[SCAN] Sn3GeO8 (space group R-3): formation energy referenced to the Pa-3 phases of SnO2 and GeO2 = 3.534 meV per atom